With r²SCAN-L, we obtain for Pt2GeSn (Pmmn) an average DOS within approximately ±0.4 eV of the Fermi level of 0.397 states/eV per atom.
With HSE06, we obtain for a neutral N monovacancy (V_N) (site 2 of 2) in TaWN (P31m) (27-atom supercell) an average DOS within approximately ±0.4 eV of the Fermi level of 0.396 states/eV per atom.
With r2SCAN, we obtain for TaNb2Ir (P4_2/mmc) an average DOS within approximately ±0.4 eV of the Fermi level of 0.630 states/eV per atom.
Calculations on a neutral Si monovacancy (V_Si) (site 5 of 15) in SnSi15 (P3m1) (64-atom supercell) with HSE06 yield an average DOS within approximately ±0.4 eV of the Fermi level of 0.068 states/eV per atom.
With vdW-DF2, we obtain for NbRhCu4 (F-43m) an average DOS within approximately ±0.4 eV of the Fermi level of 0.389 states/eV per atom.
Calculations on a substitutional P impurity at the C site (P_C) (next to 3 Ta and 3 Ti) in TaTi2C3 (P-3m1) (1-in-12 replacement) with HSE06 yield an average DOS within approximately ±0.4 eV of the Fermi level of 0.195 states/eV per atom.
Calculations on N substituting for C (site 6 of 8) in Si3C4 (Imm2) (12.5% N) with GFN1-xTB (tight binding) yield an average DOS within approximately ±0.4 eV of the Fermi level of 0.061 states/eV per atom.
With r²SCAN+SOC, we obtain for Hf2CrIn (P4/mmm) an average DOS within approximately ±0.4 eV of the Fermi level of 0.648 states/eV per atom.
With HSE12, we obtain for a neutral Te-on-Hf antisite defect (Te_Hf) in HfZrCTe (P-3m1) (32-atom supercell) an average DOS within approximately ±0.4 eV of the Fermi level of 0.213 states/eV per atom.
Calculations on a neutral Ca interstitial (Ca_i) in CaYPt4In2 (P-6m2) (32-atom supercell) with MS1 yield an average DOS within approximately ±0.4 eV of the Fermi level of 0.428 states/eV per atom.
With HSE06, we obtain for CsKIn2Pb2 (P4mm) (remark: doubtful) an average DOS within approximately ±0.4 eV of the Fermi level of 0.162 states/eV per atom.
With PBEsol, we obtain for ZrAgIn2 (P4/mmm) an average DOS within approximately ±0.4 eV of the Fermi level of 0.389 states/eV per atom.